[PBEsol] ordered Hf0.5Zr0.5S3, isolated sheet: alloy formation energy referenced to the corresponding ZrS3 and HfS3 sheets = -0.028 meV/atom